Q: What does RPBE on r2SCAN geometries give for vacancy-mediated yttrium diffusion in molybdenum monocarbide in P-6m2, no. 187 (Mo sublattice, paired with V_Mo, rich limits at the elemental references or the onset of spontaneous vacancy formation, other compounds not considered) (remark: the same calculation in r2SCAN missed its lab check; diffusion in real samples may be far faster)?
A: The activation energy of diffusion with equilibrium vacancies (Mo-rich) is 7.79 eV and the activation energy of diffusion with equilibrium vacancies (C-rich) is 7.43 eV.

Q: What does HSE06 give for a Si atom (bonded to 1 O at 1.68 Å, 1 N at 1.70 Å, 1 Si at 2.31 Å and 1 Ge at 2.33 Å; bonded to the added N; 0.7 Å into the Si0.75Ge0.25 from the Si0.75Ge0.25/SiO2 interface at the channel's upper face) at a Si dangling bond (backed by one Ge, one O and one Si) with added NH2 (charge 0; 0.3 Å into the amorphous SiO2 from the Si0.75Ge0.25/SiO2 interface at the channel's upper face) in a stack of HfO2/SiO2/Si0.75Ge0.25(001) (channel strained to Si) (remark: one small model of the interface; the alloy is an ordered stand-in)?
A: The intrinsic-atomic-orbital (IAO) charge of Si (ground state) is 0.97 e.

Q: What does PBEsol (partly with r2SCAN force constants) + T-matrix and Boltzmann transport give for a germanium-for-zirconium substitution (Ge_Zr) in monoclinic zirconium(IV) oxide (charge state 0, defect concentration 1×10²⁰ cm⁻³, orientational average) (remark: the same calculation in r2SCAN missed its lab check; the host's anharmonic force constants fit less well than usual)?
A: The lattice thermal conductivity at 300 K (with only the defect's mass change) is 10.7 W/(m K) and the lattice thermal conductivity at 300 K (with only the defect's force-constant change) is 9.69 W/(m K).

Q: What does LDA + Kubo-Greenwood on PBEsol geometries give for randomly placed Br atoms on Ru sites in Ru in P63/mmc (3.1 per 100 lattice sites, atoms at rest, averaged over directions)?
A: The residual resistivity is 30.3 μΩ cm and the residual resistivity per defect concentration is 9.7 μΩ cm per % of sites.

Q: What does harmonic transition-state theory on optB88-vdW//rev-vdW-DF2 give for HCl dissociation (HCl* → Cl* + H*) on Al3Ti(110), Al terminated, at a Cl precoverage of 11.4 per nm² (A = 1.4 nm²) (remark: the same calculation in rev-vdW-DF2 missed its lab check on clean surfaces' barriers; the layer has a lower arrangement that the search missed; the surface itself rearranges; counts from the reactant's rearranged layer; the top may be too high, as its layer is in a higher form than the reactant's; may include a further rebuilding of the surface)?
A: The log10 of the reaction probability per collision from the gas (300 °C, if the layer doesn't block it) is -4.8.

Task: estimate the r2SCAN+rVV10 result for the etch step CH3Cl(g) → CH3 (on 1 Ge) + Cl (on 1 Ge) (CH3Cl breaking its C-Cl bond) on bare Ge(111), with adatoms and rest atoms (2×2) (in-plane cell area of 1.66 nm²).
Answer: zero-point correction to the activation barrier (from the adsorbed state) -0.03 eV, zero-point correction to the transition-state energy (relative to the separated reactants) -0.02 eV, zero-point correction to the adsorption energy before reaction 0.02 eV and zero-point correction to the reaction energy (from the separated reactants to the product) -0.02 eV

Q: What does HSE06-D3(BJ)//r2SCAN+rVV10 give for the reaction GeCl3* + H* → GeCl2* + HCl(g) (elimination from an adsorbed fragment; the group's Cl leaves with the other site's H) at neighbouring atoms of two dimers in one row (Ge-GeCl3 and Ge-H) on otherwise passivated Si(001)-(2×1):H surface (simulation cell of area 2.36 nm²) (remark: not checked against measurements)?
A: The reaction energy (to the separated products, at the best site found) is 1.44 eV.

Task: estimate the PBEsol ΔSCF on r2SCAN+rVV10 geometries result for a Ga atom (bonded to 3 N, and to O of the surface) of intact adsorbed Ga(NMe2)3 on hydroxylated α-Al2O3(0001) surface with 15.3 bridging OH groups per nm² (at a coverage of 0.73/nm²) (remark: not checked against measurements).
Answer: core-level Ga 2p3/2 binding-energy shift (relative to Ga bonded to 3 N in gaseous Ga(NMe2)3) -1.07 eV

Q: What does HSE06 give for a near-interfacial H_i defect in a heterostructure of a-Al2O3 on bixbyite In2O3(001) (2.6 Å from interface 2 on the bixbyite In2O3 side, q = +1: bonded to 1 O, q = -1: bonded to 1 In) (remark: one site in one model)?
A: The net spin moment (charge state -1) is 0.00 μB, the length of the H atom's shortest bond, to In (charge state -1) is 1.892 Å and the intrinsic atomic orbital (IAO) charge of the H atom (charge state -1) is -0.23 e.

Task: estimate the CCSD(T)//ωB97X-D3(BJ) result for the ionizing electron–NbCl5(OH2) collision in the gas phase that yields the NbCl5 cation, a neutral H2O fragment and 2 free electrons (remark: not checked against measurements).
Answer: thermochemical threshold energy at 0 K 10.87 eV

Task: estimate the r2SCAN on HSE06 geometries result for Al on Zr's site next to Si on Hf's site in HfZrO4 in Pc (polar orthorhombic phase, Hf and Zr in alternate (001) planes, charge 0, spin 1/2, about C1 symmetry, nucleus: Si with 6 O at 1.74 to 1.86 Å, part of the defect, 1.79 Å from the atom with the most spin) (remark: a lower, rearranged state exists).
Answer: net spin on the atom (in its Voronoi cell) -0.013 electrons

Task: estimate the r2SCAN molecular dynamics result for the recoil ejection of TiO from the surface of initially bare TiN(100) surface with N replaced by 2 O (8.4 per nm²) (outward-normal kick to the whole TiO group incl. shared ligands, 3 Ti-O and 1 O-Ti bonds to the surface, Ti 0.61 Å below the highest atom, 0.71 nm² cell, 0 K, single trajectory at 13.89 eV recoil).
Answer: rise of the TiO (at 93.9 fs) 3.52 Å, rise of the TiO (at 127.59 fs) 4.02 Å and rise of the TiO (at 172.5 fs) 4.52 Å

Q: What does RPBE//rev-vdW-DF2 give for the reaction SiH3N(CH3)2* → N(CH3)2* + SiH3* on Si-terminated CoSi2(111) precovered with 3.6 N(CH3)2 per nm² (A = 1.12 nm²) (remark: the barrier may be too high, as the path starts above the reactants' lowest state; the layer rearranges into a higher form than its reference, and a lower one may exist; the path may rise further; a lower path may have been missed; only an estimate, as no saddle converged; the reactant is unbound in this method, so this means little)?
A: The activation barrier from the adsorbed reactant is 2.53 eV.

Q: What does GGA-PBEsol give for α-In2Se3-type monolayer In2S2Se (S-In-Se-In-S, bottom to top) (in a form with sixfold metals and the middle anion off-centre, on its own relaxed lattice) (remark: not checked against measurements)?
A: The energy relative to the polar form is -104.99 meV per 5-atom cell.

Q: What does RPBE on rescaled r2SCAN geometries give for an excess oxygen atom in a-Hf41Si11N48 (one simulated sample, most stable site, local environment of Hf at 2.04, 2.04 and 2.22 Å, neglecting zero-point motion) (remark: not checked against measurements; a learned potential made the glass)?
A: The solution energy at the most stable site (per atom, from triplet O2 gas) is -5.11 eV.

Q: What does r2SCAN+rVV10//rev-vdW-DF2 give for the decomposition of surface-bound MoOCl3 to surface-bound MoOCl2 and Cl on Mo(110) with 7.1 coadsorbed CH3 per nm² (A = 1.12 nm²) (remark: the same calculation in rev-vdW-DF2 missed its lab check on clean surfaces' barriers; the layer rearranges into a higher form than its reference, and a lower one may exist; the barrier may be too high, as the path starts above the reactants' lowest state; the saddle has no imaginary mode on a rigid slab; an earlier saddle may be higher)?
A: The activation barrier from the adsorbed reactant is 1.16 eV.

Q: What does HSE06 give for an O vacancy plus H close to the interface between monoclinic-phase HfO2(001) and amorphous SiO2 (m-HfO2 side of interface 1, defect-interface separation 0.7 Å) (remark: one site in one model; the defect moves or rebonds away from this site; the passivant doesn't stay bonded at the defect; includes a wider rearrangement of the stack; its depth differs with its charge; not checked against measurements)?
A: The binding energy (positive if bound) relative to interstitial H 4.7 Å into the monoclinic HfO2 (Fermi level at the VBM of monoclinic HfO2) is 0.48 eV and the binding energy (positive if bound) relative to interstitial H 4.7 Å into the monoclinic HfO2 (Fermi level at mid-gap of monoclinic HfO2) is 0.48 eV.

Task: estimate the PBEsol ΔSCF on r2SCAN+rVV10 geometries result for an N atom (bonded to 2 C and Si, and to Hf of the surface) of intact adsorbed SiMe3(NMe2) on clean m-HfO2(001) (at a coverage of 0.95/nm²) (remark: not checked against measurements; the surface is metastable, as it has a lower form; a bond of the surface opens).
Answer: core-level N 1s binding-energy shift (relative to N bonded to 2 C and Si in gaseous SiMe3(NMe2)) 1.22 eV

Task: estimate the r2SCAN+rVV10 result for one N2 molecule in amorphous TiSi2O6 (at one cell's lowest site, centred 2.55 Å from the nearest atom of the undisturbed glass, closest contact N to Ti 2.40 Å, at rest) (remark: a learned potential made the glass).
Answer: Bader charge of the molecule -0.01 e, bond length in the molecule 1.111 Å, largest displacement of an atom of the glass 0.21 Å and strain energy of the glass 0.14 eV

Q: What does GGA-PBEsol give for (Ba, Ta):HfO2, antipolar orthorhombic Pbca, Ba/(all cations) = 3.12%, Ta/(all cations) = 6.25% (cell and ions relaxed to zero stress, single Hf29Ta2BaO64 SQS cell) (remark: not checked against measurements)?
A: The shortest edge of the pseudocubic cell is 5.008 Å, the middle edge of the pseudocubic cell is 5.066 Å and the longest edge of the pseudocubic cell is 5.232 Å.

Q: What does r2SCAN+rVV10 give for the ligand transfer F* + SiCl3(CH3) → Cl* + SiFCl2(CH3), which hands Cl to a top La atom (originally bonded to 9 F) on LaF3(0001) (cell area 1.33 nm²) (remark: other bonds change too)?
A: The length of the new Cl-La bond in the product is 3.05 Å.

Task: estimate the B3LYP-D4/C-PCM result for the first intermediate along the pathway for aqueous Si–N cleavage by HF in SiCN modeled as the SiF3-N(CH3)2 cluster (3 further explicit waters, etchant at 1 mol/L, associative path; at this point: adduct).
Answer: Si-N distance (bond to the leaving group) 1.751 Å

Q: What does LAK on r2SCAN geometries give for an O atom (bonded to 3 In at 2.09 to 2.11 Å) in amorphous In-Zn oxide (In:Zn = 5:1) (defect-free, quenched sample 6) (remark: such values missed their lab check; a learned potential made the glass)?
A: The quadrupole coupling C_Q of ¹⁷O is 3.41 MHz.

Task: estimate the r2SCAN+rVV10 result for the reaction Be (adatom) + Ga (top layer) → Be (top layer) + Ga (adatom) (incorporation of an adatom) on GaAs(110) surface without adsorbates (surface supercell of 1.35 nm²).
Answer: Bader charge of the Be atom (as an adatom) 1.38 e and Bader charge of the Be atom (in the top layer) 1.58 e

Task: estimate the r2SCAN ΔSCF on r2SCAN+rVV10 geometries result for a surface Ga atom (bonded to 4 O, and to N of the adsorbate; 1.0 Å below the adsorbate-free surface's top heavy atom; one of 2 alike) beside intact adsorbed In(NMe2)3 on amorphous InGaZnO4 with 6.9 OH per nm² (coverage 0.86 per nm²) (remark: its lab check passed, but had no case like this; one small patch, and a learned potential made the glass; the surface is metastable, as it has a lower form; its calibration, in a metal, may not carry over).
Answer: core-level Ga 2p3/2 binding energy (from the vacuum level of the adsorbate-free surface, calibrated to one measured line) 1121.97 eV

Q: What does r2SCAN+rVV10 give for the reaction AsH3(g) → AsH2* + H* (dissociative adsorption; AsH2 goes to the In atom and H to the As atom) at a threefold atom at the trench's edge and the dimer atom that it bears (bare In and bare As) on clean InAs(001)-β2(2×4) (2.96 nm² cell)?
A: The length of the new As-In bond in the product is 2.62 Å and the length of the new H-As bond in the product is 1.51 Å.

Q: What does r2SCAN+rVV10 give for the band of the antisymmetric Si-N stretch of NH bonded to two Si (one mode per cell) at the reacting site after the step N-H* + SiMe3(NMe2) → N-SiMe3* + HNMe2 on β-Si3N4(10-10) with NH2 and NH coverages of 4.5 and 4.5 nm⁻² (simulation cell of 1.3 nm²) (remark: not checked against measurements; the product may have lower forms)?
A: The infrared intensity (per cell, field normal to the surface) is 150 km/mol.

Task: estimate the rev-vdW-DF2//r2SCAN+rVV10 result for the etch step (*Si)3Si• + ClF3(g) → (*Si)3SiF + ClF2(g) (the dangling bond taking F from ClF3) on slab of Si(111) whose top-layer atoms are each capped with one H (in-plane cell area of 1.15 nm²) (remark: not checked against measurements; a structure isn't fully relaxed; other bonds change too).
Answer: reaction energy (from the separated reactants to the separated products) -3.60 eV

Task: estimate the r²SCAN result for Ag solute at the Σ5(210)[001] STGB in bcc W (substituting for W on the boundary plane, one solute atom per 0.90 nm²) (remark: this method missed its lab check).
Answer: segregation energy from a substitutional site in bulk W (negative if bound) -1.11 eV

Q: What does PBEsol at r2SCAN's lattice give for oxygen at an interstitial site complexed with a boron-for-silicon substitution (O_i–B_Si) in 4H-carborundum (4H polytype, charge -1, Cs symmetry, local vibrational mode: the 2nd highest of 5, mostly of atoms other than the defect's B and O) (remark: may lie within the host's longitudinal optical band)?
A: The harmonic wavenumber is 975 cm-1.

Q: What does RPBE//rev-vdW-DF2 give for Al(C2H5)Cl2 adsorbed on Al/Cu-terminated θ-CuAl2(101) (remark: the same calculation in rev-vdW-DF2 missed its lab check)?
A: The adsorption energy (negative if bound) is -0.54 eV and the formation energy (against Al(s), CH4(g), HCl(g) and H2(g)) is -1.03 eV.

Task: estimate the ωB97M-V//ωB97X-D3(BJ) result for the gas-phase abstraction Si(CH3)3(N(CH3)2) + CF3 → Si(CH3)3(N(CH2)(CH3)) + CHF3.
Answer: reaction enthalpy at 298 K -68.0 kJ/mol, Gibbs energy of reaction at 100 °C and 1 bar -70.0 kJ/mol, Gibbs energy of reaction at 200 °C and 1 bar -70.7 kJ/mol, Gibbs energy of reaction at 300 °C and 1 bar -71.5 kJ/mol and Gibbs energy of reaction at 400 °C and 1 bar -72.3 kJ/mol